{"formula": "BaIrGa₂ intermetallic", "sg": "R-3m", "case": "(10-10) facet, 12.3 Å film", "xc": "r2SCAN meta-GGA", "average DOS within approximately ±0.2 eV of the Fermi level [states/eV per atom]": 0.524}
{"formula": "Sc₂ZnAl₂ intermetallic", "sg": "P4/mbm", "case": "(100) facet, 9.8 Å film", "xc": "HSE12s", "remark": "doubtful: it includes the strain energy of another functional's geometry", "surface energy γ [J/m²]": 1.59}
{"formula": "SrNi2Al9", "sg": "P6/mmm", "case": "neutral Ni vacancy, 24-atom cell", "xc": "r2SCAN meta-GGA", "mean outward relaxation of the nearest neighbours around the defect [Å]": -0.040, "maximum change in position of a host atom [Å]": 0.165}
{"formula": "RbHS", "sg": "R3m", "case": "neutral S interstitial (Sᵢ), 36-atom cell", "xc": "GGA-PBEsol", "maximum change in position of a host atom [Å]": 1.201}
{"formula": "Mg₂PdIn intermetallic", "sg": "P4/mmm", "xc": "HSE12s", "computed bandgap energy [eV]": 0.00}
{"formula": "CsVAsPS7", "sg": "P1", "xc": "PET-OMat-S (machine-learned potential)", "K_0 [GPa]": 11}
{"formula": "Pt₂GeSi", "sg": "Pmma", "case": "Ga incorporated on the Ge sublattice (GaGe), 25% Ga", "xc": "MS2", "average DOS within approximately ±0.4 eV of the Fermi level [states/eV per atom]": 0.142}
{"formula": "TaAs (tantalum arsenide)", "sg": "I4₁md", "case": "Ca incorporated on the Ta sublattice (CaTa), 1 in 18", "xc": "optPBE-vdW", "substitutional energy [eV]": 0.67}
{"formula": "Sc₃Ru₃BP₂", "sg": "P-62m", "xc": "SevenNet-0 (machine-learned potential)", "C44 [GPa]": 79.20, "VRH Poisson's ratio": 0.368, "longitudinal wave speed c_L in a polycrystal [km/s]": 6.155, "transverse elastic wave velocity in the polycrystal [km/s]": 2.811, "elastic-constant Debye temperature T_D [K]": 390.2}
{"formula": "Pb₃Ti₂SnO₉ (lead titanium tin oxide)", "sg": "Pmm2", "case": "neutral Ti vacancy (VTi), 30-atom cell, from the pure elements", "xc": "GGA-PBEsol", "E_form [eV]": 13.11}
{"formula": "Cs₄PtO₄ (cesium platinum oxide)", "sg": "C2/m", "case": "(010) facet, 13.2 Å film", "xc": "MACE-MPA-0 (machine-learned potential)", "surface energy γ [J/m²]": 0.39}
{"formula": "Ba₄Sr₄CuAg₃Sb₄", "sg": "P-43m", "xc": "r2SCAN+rVV10", "computed bandgap energy [eV]": 0.34}
{"formula": "Mg₄IrCu₂ intermetallic", "case": "(0001) film, about 14 Å thick (on the ordered crystal's own axes), with In for the outermost Mg", "xc": "WC", "average DOS within approximately ±0.2 eV of the Fermi level [states/eV per atom]": 0.453}
{"formula": "FeCr₂Te₄ (iron chromium telluride)", "sg": "C2/m", "case": "Bi incorporated on the Te sublattice (BiTe) (5-fold site), 1 in 16", "xc": "r2SCAN meta-GGA", "remark": "doubtful", "substitutional energy [eV]": 0.98}
{"formula": "nadorite (PbSbO₂Cl)", "xc": "AM05", "computed bandgap energy [eV]": 1.90}
{"formula": "NaHgF₃ (sodium mercury fluoride)", "sg": "R3c", "case": "(11-20) facet, 11.7 Å film", "xc": "r2SCAN meta-GGA", "computed bandgap energy [eV]": 2.53}